Simulation summary

SiO2 on Si(001) (model 3), O atom (bonded to 2 Si at 1.59 to 1.65 Å with an angle of 164°; 1.6 Å from the defect's centre; 0.3 Å into the amorphous SiO2 from the interface) at a Si dangling bond (backed by two Si and one O) (charge +1; 1.0 Å into the Si from the interface) in a stack by HSE06 ΔSCF (remark: atoms' shifts narrowly missed their lab check; one small model of the interface) -> O 1s core-level shift relative to the same atom in the defect-free structure 0.94 eV
gas-phase dissociation Ti(NMe2)⁻ → Ti⁻ + NMe2 by ωB97M-V//ωB97X-D3(BJ) (remark: not checked against measurements) -> ΔE_diss(0 K) 3.40 eV